* quartz (SiO2) in P3_221, C at the Si position next to Hf at the Si position, charge 0, C1 symmetry, local vibrational mode: the highest of 5, in a phonon gap: r²SCAN (remark: the structure may be metastable in r2SCAN) vibration angle of the defect's C atom with respect to the c-axis 39 °
* GaN, B at the Ga position next to Zn at the Ga position, charge -1, C1 symmetry, local vibrational mode: the 8th highest of 8, in a phonon gap: r²SCAN vibration angle of the defect's B atom with respect to the c-axis 73 °
* 4H-SiC in P63mc, Si on C's site next to interstitial F, 4H polytype, charge +1, Cs symmetry, local vibrational mode: the 2nd highest of 2, in a phonon gap: r²SCAN vibration angle of the defect's Si atom with respect to the c-axis 83 °
* α-Al2O3, C at the Al position next to C at the Al position, charge +2, Ci symmetry, local vibrational mode: the 4th highest of 6, shared by the defect's C and C: r²SCAN vibration angle from the c-axis for the other defect C atom 89 °